| crystal | case | functional | remark | log10 of the net rate per site in s⁻¹, ignoring competing reactions (150 °C) | log10 of the net rate per site in s⁻¹, ignoring competing reactions (250 °C) | log10 of the net rate per site in s⁻¹, ignoring competing reactions (350 °C) |
|---|---|---|---|---|---|---|
| amorphous SiO2 film surface with an areal OH density of 4.1/nm² | reaction O-H* + Ru(EtCp)2 → O-Ru(EtCp)* + EtCpH (Ru(EtCp)2 = bis(ethylcyclopentadienyl)ruthenium) at a full inhibitor layer of dichlorodimethylsilane (bound by SiMe2Cl2 + H* → SiC2H6Cl* + HCl; 2.8 per nm²), cell footprint 1.45 nm², gas pressure set to 10 Pa | transition-state theory on rev-vdW-DF2//r²SCAN+rVV10 | not checked against measurements; one patch of a glass that a learned potential made; the slab has a lower form; with estimated vibrations | -25.0 | -20.8 | -18.0 |